Formula  System  Theory  Remark  Result
a free-standing (111) film of 5 cation layers cut from non-polar orthorhombic (Pbcn) Hf0.5Zr0.5O2  indexed on a 4.9 × 5.7 × 5.2 Å cell, Hf and Zr in alternate planes, at -1.5% biaxial strain, bare  one-shot HSE06 on r2SCAN+rVV10 orbitals and geometries  not checked against measurements; it may have no barrier to the lower form; only metastable; the k-mesh can miss a band edge  electron affinity from the bulk CBM at the positive polar surface 1.97 eV; electron affinity from the bulk CBM at the negative polar surface 1.86 eV
substrate-free ZrO2 film with a thickness of 6 cation layers, cut parallel to the (001) plane of the polar Pca21 crystal  polar c axis, 1 H2O adsorbed on each surface per 27 Å² cell, surfaces labeled by the as-cut polarization  r2SCAN+rVV10  not checked against measurements; the film left that phase as it relaxed, and what it became depends on the search; sensitive to the arrangement of H; the k-mesh can miss a band edge  electron affinity (positive polarization face) 2.36 eV
unsupported 8-cation-layer HfO2 (101) slab cleaved from the tetragonal P42/nmc phase  (a, b, c) = (3.6, 3.6, 5.2) Å for indexing, 2:1 F-for-O exchange on both faces, 4 O replaced per face per 45 Å² cell  one-shot HSE06 on r2SCAN+rVV10 orbitals and geometries  not checked against measurements; it may have no barrier to the lower form; only metastable; the k-mesh can miss a band edge  electron affinity (E_vac − bulk E_C), higher-E_vac face 4.36 eV; E_vac − E_CBM(bulk) at the face with the lower vacuum level 4.32 eV